Simulation summary

Calculations on a neutral Sn-on-Te antisite (5-fold site) in Cs2PbSn2Te4 in C2/m (27-atom cell) with r2SCAN yield a total spin moment m_s of the cell of 2 μB and a maximum local spin moment of 0.525 μB.
With PBEsol, we obtain for Mo_Ga in NaCl-type gallium mononitride (on 1 of 27 sublattice sites) (remark: doubtful: the moment doesn't fit the electron count, so bands are partly filled on this k-mesh) a total spin moment m_s of the cell of 2.556 μB and a maximum local spin moment of 1.505 μB.
With PBEsol, we obtain for V_Sc⁰ (site 1 of 4) in Sc₄Al₃N₇ in #8 (periodic cell with 42 atoms) (remark: doubtful) a total spin moment m_s of the cell of 0.450 μB and a maximum local spin moment of 0.048 μB.
Calculations on H substituting for O (5-fold site) in Ba4Ta2O9 in P63/m (1 in 18) with PBEsol yield a total spin moment m_s of the cell of 1 μB and a maximum local spin moment of 0.134 μB.
Calculations on Fe_Ca in davemaoite (monocalcium silicate) in #221 (on 1 of 8 sublattice sites) with DD-r²SCANH yield a total spin moment m_s of the cell of 4 μB and a maximum local spin moment of 3.767 μB.
With PBEsol, we obtain for V_Mg⁰ (site 1 of 2) in Mg₂RuFeO₆ in #146 (periodic cell with 40 atoms) (remark: doubtful) a total spin moment m_s of the cell of 6 μB and a maximum local spin moment of 2.842 μB.
With r2SCAN, we obtain for V_Rb⁰ in RbHg₂InTe₄ in #23 (periodic cell with 32 atoms) (remark: doubtful: the moment doesn't fit the electron count, so bands are partly filled on this k-mesh) a total spin moment m_s of the cell of 0.747 μB and a maximum local spin moment of 0.049 μB.
Calculations on Hᵢ⁰ in RbBeCl₃ in #12 (periodic cell with 30 atoms) with PBEsol yield a total spin moment m_s of the cell of 1 μB and a maximum local spin moment of 0.680 μB.
Calculations on Hf substituting for La in Ba2LaRuO6 in P-1 (1 in 4) with r2SCAN (remark: not the ground state) yield a total spin moment m_s of the cell of 11 μB and a maximum local spin moment of 1.722 μB.
Calculations on V_Ni⁰ (site 3 of 5) in MnNi₁₄As in #123 (periodic cell with 32 atoms) with HISS yield a total spin moment m_s of the cell of 29.16 μB and a maximum local spin moment of 4.065 μB.
With rVV10, we obtain for Ge substituting for N in AgNCO in P21/m (1 in 8) a total spin moment m_s of the cell of 1 μB and a maximum local spin moment of 0.084 μB.
With PBEsol, we obtain for V_Cr⁰ (4-fold site) in Cr₃AgO₈ in #2 (periodic cell with 36 atoms) a total spin moment m_s of the cell of 3 μB and a maximum local spin moment of 1.027 μB.
With PBEsol, we obtain for O_F (5-fold site) in FrRbMnF₅ in #47 (on 1 of 20 sublattice sites) (remark: doubtful: the cell isn't fully relaxed) a total spin moment m_s of the cell of 1 μB and a maximum local spin moment of 3.285 μB.
With LDA, we obtain for V_Br⁰ in a sheet of YHBrI (periodic cell with 36 atoms) a total spin moment m_s of the cell of 1 μB.
Calculations on Co_Ga in TlSe-type InGaTe₂ (on 1 of 8 sublattice sites) with PBEsol (remark: doubtful: the moment doesn't fit the electron count, so bands are partly filled on this k-mesh) yield a total spin moment m_s of the cell of 3.172 μB and a maximum local spin moment of 1.995 μB.
Calculations on Eu_Gd in monoclinic gadolinium orthoniobate (on 1 of 4 sublattice sites) with r2SCAN yield a total spin moment m_s of the cell of 27 μB and a maximum local spin moment of 6.750 μB.
With TPSS, we obtain for In substituting for Sn (site 2 of 2) in SrCa3Sn4O12 in Pm (1 in 8) a total spin moment m_s of the cell of 1 μB and a maximum local spin moment of 0.134 μB.
With r2SCAN, we obtain for Ga_As⁰ (site 6 of 6) in GaAl₆As₆Sb in #160 (periodic cell with 42 atoms) (remark: doubtful: the moment doesn't fit the electron count, so bands are partly filled on this k-mesh) a total spin moment m_s of the cell of 1.112 μB and a maximum local spin moment of 0.186 μB.
With r2SCAN, we obtain for V_B⁰ in GaAl₂BP₄ in #156 (periodic cell with 32 atoms) a total spin moment m_s of the cell of 1.004 μB and a maximum local spin moment of 0.230 μB.
With r²SCAN+D3(BJ), we obtain for V_Ge⁰ (site 2 of 2) in HfTiGe₂O₈ in #3 (periodic cell with 24 atoms) a total spin moment m_s of the cell of 4 μB and a maximum local spin moment of 0.785 μB.
With PBEsol, we obtain for Cd substituting for Ti in TiRuO3 in P21/m (1 in 8) a total spin moment m_s of the cell of 2 μB and a maximum local spin moment of 0.791 μB.
With r2SCAN, we obtain for Mg substituting for Tl in GdTlSe2 in R-3m (1 in 7) a total spin moment m_s of the cell of 50 μB and a maximum local spin moment of 7.060 μB.
With PBEsol, we obtain for Zr substituting for Ca in Ca2MnPd3As4 in P-4m2 (1 in 8) (remark: doubtful) a total spin moment m_s of the cell of 13.55 μB.
With vdW-DF2, we obtain for a neutral H interstitial in Cs2PaF7 in C2/c (40-atom cell) a total spin moment m_s of the cell of 1 μB.
Calculations on Sn_S (site 1 of 2) in Sc₂S₃ (discandium trisulfide) in #70 (on 1 of 24 sublattice sites) with r2SCAN yield a total spin moment m_s of the cell of 2 μB and a maximum local spin moment of 0.530 μB.
Calculations on V_Zn⁰ in Mg₄CdZnO₆ in #12 (periodic cell with 48 atoms) with r²SCAN+D4 yield a total spin moment m_s of the cell of 2 μB and a maximum local spin moment of 0.178 μB.
Calculations on V_K⁰ in NaCl-type potassium bromide (periodic cell with 54 atoms) with PBEsol (remark: doubtful: the moment doesn't fit the electron count, so bands are partly filled on this k-mesh) yield a total spin moment m_s of the cell of 0.568 μB and a maximum local spin moment of 0.056 μB.
Calculations on Be_Li in ferroelectric lithium metatantalate in #161 (on 1 of 8 sublattice sites) with TASK (remark: doubtful) yield a total spin moment m_s of the cell of 0.313 μB and a maximum local spin moment of 0.104 μB.
With PBEsol, we obtain for V_Tl⁰ (site 1 of 2) in KScTl₂I₆ in #146 (periodic cell with 30 atoms) (remark: doubtful: the moment doesn't fit the electron count, so bands are partly filled on this k-mesh) a total spin moment m_s of the cell of 0.556 μB and a maximum local spin moment of 0.084 μB.
With LDA, we obtain for Pb_Ag in K₂AgCuTe₂ in #187 (on 1 of 4 sublattice sites) (remark: doubtful: the moment doesn't fit the electron count, so bands are partly filled on this k-mesh) a total spin moment m_s of the cell of 0.552 μB and a maximum local spin moment of 0.307 μB.
With LDA, we obtain for V_W⁰ (site 3 of 4) in W₂Se₃Te in #156 (periodic cell with 36 atoms) (remark: doubtful) a total spin moment m_s of the cell of 0.000 μB.
Calculations on Hf_Pb⁰ in Tl₂PbHfS₄ in #15 (periodic cell with 32 atoms) with r²SCAN+rVV10 (remark: doubtful: the moment doesn't fit the electron count, so bands are partly filled on this k-mesh) yield a total spin moment m_s of the cell of 1.333 μB and a maximum local spin moment of 0.309 μB.